{"compound": "a-HfO2 with F coverage of 6.7 nm⁻²", "system": "C atom (bonded to 2 H and 2 C; one of 2 alike) of intact adsorbed Ru(EtCp)2, at a coverage of 0.84/nm²", "method": "r²SCAN+rVV10", "remark": "one small patch, and a learned potential made the glass; the surface is metastable, as it has a lower form", "r(C-H) [Å]": 1.10, "minimum bond distance r_min(C–C) [Å]": 1.49, "d_max(C–C) [Å]": 1.52, "z coordinate relative to the highest non-hydrogen atom of the slab without adsorbate [Å]": -0.2}